With PBEsol+U, on the structure from r2SCAN+U, of the electrons alone, at long wavelengths, we obtain for BaPr₃Ni₂O₈ (space group Amm2) a n_max − n_min of 1.239 and an optical index n of 3.209.
With HSE06, on the structure from r2SCAN+U, of the electrons alone, at long wavelengths, we obtain for NbVO₄ (space group P2₁/c) a n_max − n_min of 0.069 and an optical index n of 2.437.
With HSE06, on the structure from r2SCAN+rVV10, of the electrons alone, at long wavelengths, we obtain for Zn₃MnS₄ (space group I4̄2m) a n_max − n_min of 0.000 and an optical index n of 2.262.
With HSEsol, of the electrons alone, at long wavelengths, we obtain for MgZnSi₂P₄ (space group I4̄) a n_max − n_min of 0.011 and an optical index n of 2.882.
With HSE06, on the structure from r2SCAN+U, of the electrons alone, at long wavelengths, we obtain for CaHoV₂O₆ (space group Pc) a n_max − n_min of 0.099 and an optical index n of 2.354.
Calculations on BaTa₆O₁₆ (space group Amm2) with r2SCANh, of the electrons alone, at long wavelengths yield a n_max − n_min of 0.248 and an optical index n of 2.178.
Calculations on CsMgP (space group P4/nmm) with HSEsol, of the electrons alone, at long wavelengths yield a n_max − n_min of 0.215 and an optical index n of 2.427.
With r2SCAN, of the electrons alone, at long wavelengths, we obtain for Li₂CaGeO₄ (space group I4̄2m) a n_max − n_min of 0.011 and an optical index n of 1.769.
With r2SCAN0, of the electrons alone, at long wavelengths, we obtain for Zn₂HfO₄ (space group C2/m) a n_max − n_min of 0.075 and an optical index n of 1.861.
Calculations on pseudowollastonite-type SrSiO₃ with HSE06, of the electrons alone, at long wavelengths yield a n_max − n_min of 0.035 and an optical index n of 1.598. Experimentally, it has a refractive index of 1.637 (at 589 nm, along c).
With HSEsol, of the electrons alone, at long wavelengths, we obtain for Cd₃BeTe₄ (space group I4̄2m) a n_max − n_min of 0.024 and an optical index n of 2.684.
With B3LYP, of the electrons alone, at long wavelengths, we obtain for BaMgO₂ (space group P3₁21) a n_max − n_min of 0.014 and an optical index n of 1.784.
Calculations on LaCu₃Se₃ (space group P3̄1m) with HSE06, of the electrons alone, at long wavelengths yield a n_max − n_min of 0.134 and an optical index n of 2.857.
With r2SCANh, of the electrons alone, at long wavelengths, we obtain for Pr2Ti2O5S2 (space group I4/mmm) a n_max − n_min of 0.015 and an optical index n of 2.399.
Calculations on Mg₂HgF₆ (space group P3̄1m) with r2SCAN, of the electrons alone, at long wavelengths yield a n_max − n_min of 0.005 and an optical index n of 1.525.
Calculations on MgGa₂SnN₄ (space group I4̄2m) with r2SCAN, of the electrons alone, at long wavelengths yield a n_max − n_min of 0.037 and an optical index n of 2.393.
Calculations on BaZnO₂ (space group P3₁21) with HSE06, of the electrons alone, at long wavelengths yield a n_max − n_min of 0.006 and an optical index n of 1.898.
Calculations on zinc-blende CdTe with HSEsol, of the electrons alone, at long wavelengths yield a n_max − n_min of 0.000 and an optical index n of 2.684. As measured, it has a refractive index of 2.74 (single crystal, average index).
With r2SCANh, of the electrons alone, at long wavelengths, we obtain for anatase-type ZrO2 (space group I41/amd) a n_max − n_min of 0.024 and an optical index n of 1.974. Experiment gives ZrO2 (phase not stated) a size of the birefringence of 0.07 and a refractive index of 2.19.
Calculations on Li₄Ni₃Mn(PO₄)₄ (space group Pm) with HSE06, on the structure from r2SCAN+U, of the electrons alone, at long wavelengths yield a n_max − n_min of 0.021 and an optical index n of 1.715.
Calculations on Sn3GeO5 (space group P21) with r2SCANh, of the electrons alone, at long wavelengths yield a n_max − n_min of 0.063 and an optical index n of 2.281.
With HSEsol, of the electrons alone, at long wavelengths, we obtain for Rb₂Te₅ (space group C2/m) a n_max − n_min of 0.986 and an optical index n of 3.256.
Calculations on Mg₃VO₄ (space group Pm3̄m) with HSE06, on the structure from r2SCAN+U, of the electrons alone, at long wavelengths yield a n_max − n_min of 0.000 and an optical index n of 1.873.
With r2SCAN, of the electrons alone, at long wavelengths, we obtain for Y₂Ge₂O₇ (space group P2₁/c) a n_max − n_min of 0.037 and an optical index n of 1.819. Experiment gives Y2Ge2O7 (P41212) a refractive index of 1.84.
Calculations on ilmenite-type ZnSnO₃ with r2SCAN, of the electrons alone, at long wavelengths yield a n_max − n_min of 0.071 and an optical index n of 2.063.
With HSE06, of the electrons alone, at long wavelengths, we obtain for Zr₃SiO₈ (space group I4̄2m) a n_max − n_min of 0.059 and an optical index n of 2.085.
With r2SCAN, of the electrons alone, at long wavelengths, we obtain for BiScO₄ (space group P2/c) a n_max − n_min of 0.166 and an optical index n of 2.328.
Calculations on LiTa₃O₈ (space group C2/c) with r2SCANh, of the electrons alone, at long wavelengths yield a n_max − n_min of 0.111 and an optical index n of 2.120.
Calculations on Mg₂HgSe₃ (space group Cc) with HSEsol, of the electrons alone, at long wavelengths yield a n_max − n_min of 0.032 and an optical index n of 2.333.
With r2SCANh, of the electrons alone, at long wavelengths, we obtain for Cu₂InAlS₄ (space group I4̄) a n_max − n_min of 0.009 and an optical index n of 2.492.
Calculations on LiInSi2O6 (space group C2/c) with HSE06, of the electrons alone, at long wavelengths yield a n_max − n_min of 0.022 and an optical index n of 1.678.
With r2SCANh, of the electrons alone, at long wavelengths, we obtain for SrMg2Al2N4 (space group Cm) a n_max − n_min of 0.058 and an optical index n of 2.148.